Calculated properties

Within DFT (r2SCAN), orthorhombic intermetallic LaZrGa3 in #63 is found to have an absolute value of eQV_zz/h at the zirconium nucleus of 24.5 MHz and a highest Zr NQR frequency of 7.33 MHz.
triclinic V4O5F7 in #1 was studied in r2SCAN+U shifted to the HSE06 gap, where its static index of refraction (electronic only) equals 2.02, its electronic dielectric constant equals 4.10, its optical constant n at 589 nm equals 2.15, its birefringence Δn at long wavelengths equals 0.560, its 589 nm birefringence equals 0.696 and its V-number equals 7.8.
PtO in P42/mmc was studied in DFT (r2SCAN), where its Pt 5d orbital occupancy per atom equals 8.4, its centroid of the occupied Pt 5d PDOS (EF = 0) equals -3.30 eV, its O 2p orbital occupancy per atom equals 4.9 and its centroid of the occupied O 2p PDOS (EF = 0) equals -7.24 eV.
Within DFT (r2SCAN), hexagonal intermetallic CaPd6In in #187 is found to have a plasma frequency ωp of 3.71 eV, an RMS Fermi velocity of 3.54 ×10⁵ m/s, a product of resistivity and mean free path of 15.1 ×10⁻¹⁶ Ω m², a lowest free-carrier plasma energy of 3.53 eV, a maximum Drude plasma frequency of 4.04 eV and a ρλ product along the best axis of 11.7 ×10⁻¹⁶ Ω m².